Within r2SCAN+SOC, a sheet of LaTe2I2 (remark: doubtful: it includes the strain energy of another functional's geometry) is found to have an energy of formation of -1.29 eV per atom.

AlBP2 [No. 156] was studied in MACE-MPA-0 (machine-learned potential) (remark: doubtful: it includes the strain energy of another functional's geometry), where its energy of formation equals -0.03 eV per atom.

CsAuC2N2 [R-3] was studied in MACE-MPA-0 (machine-learned potential), where its energy of formation equals -0.18 eV per atom.

NaH6SO6F [No. 146] was studied in SevenNet-0 (machine-learned potential), where its energy of formation equals -1.16 eV per atom.

Cu3Ge [No. 187] was studied in PBEsol+D3 (remark: doubtful: it includes the strain energy of another functional's geometry), where its energy of formation equals 0.11 eV per atom.

FeNi [No. 166] was studied in PW91 (remark: doubtful: it includes the strain energy of another functional's geometry), where its energy of formation equals 0.00 eV per atom.

Within RPBE, Zn2SnO3 [No. 8] is found to have an energy of formation of -1.16 eV per atom.

Within PBE+D3(BJ), CdPbI4 [No. 156] is found to have an energy of formation of -0.90 eV per atom.